{"compound": "the aqueous cleavage of the Al-N bond of AlCl2(H2O)-NH2 (a cluster model of AlN) by HF", "system": "3 further explicit waters, etchant at 1 mol/L, a path on which the metal first binds the new group", "method": "DLPNO-CCSD(T)/CBS//B3LYP-D4 plus ωB97M-V/SMD solvation", "remark": "this method missed its lab check; includes the metal's uptake of water; the metal may hold too few waters", "G_rel of the reactant complex (RC) at 25 °C, with the infinitely separated reactants set to zero [kJ/mol]": -10.9, "ΔG_TS1 relative to the sum of the isolated reactants (Al–F bond making, T = 25 °C) [kJ/mol]": 45.6, "relative free energy of the pre-cleavage intermediate carrying a new non-aqua ligand on the metal (25 °C, sum of isolated reactants set to zero) [kJ/mol]": -44.2, "Gibbs free energy of TS2 (Al–N bond cleavage with H transfer) relative to the separated reactants at 25 °C [kJ/mol]": 13.4, "product-complex free energy at 25 °C, referenced to the free reactants [kJ/mol]": -47.2}
{"compound": "non-crystalline Ga-Zn oxide of metal composition Ga:Zn = 2:1", "system": "Ga atom (bonded to 4 O; 3.52 Å from the defect) at an O vacancy (charge 0; the missing O was bonded to 2 Ga and 2 Zn; nearest metals Zn at 2.1 Å, Ga at 2.2 Å, Ga at 2.2 Å, Zn at 2.3 Å and Ga at 3.5 Å)", "method": "DFT (r2SCAN)", "remark": "such values missed their lab check; a learned potential made the glass", "⁷¹Ga quadrupole coupling constant (C_Q) [MHz]": 7.5, "asymmetry ηQ of the quadrupole coupling tensor": 0.55}
{"compound": "non-crystalline Ga-Zn oxide of metal composition Ga:Zn = 1:2", "system": "O atom (bonded to 1 Ga and 3 Zn at 1.86 to 2.12 Å), pristine structure from quench run 7", "method": "LAK on r2SCAN geometries", "remark": "such values missed their lab check; a learned potential made the glass", "nuclear quadrupole coupling constant C_Q of ¹⁷O [MHz]": -2.68}
{"compound": "cubic ZrN (zirconium mononitride)", "space_group": "Fm-3m, #225", "system": "stretched along [111] with all other stress components relaxed to a constant 4 GPa hydrostatic pressure, stress and strain in excess of their hydrostatic values", "method": "DFT (PBEsol)", "remark": "past the first instability in r2SCAN", "σ_true at 22.5% tensile strain [GPa]": 70.2, "σ_true at 25% tensile strain [GPa]": 76.2, "σ_true at 27.5% tensile strain [GPa]": 81.5, "σ_true at 30% tensile strain [GPa]": 86.3, "σ_true at 32.5% tensile strain [GPa]": 90.5, "σ_true at 35% tensile strain [GPa]": 93.9}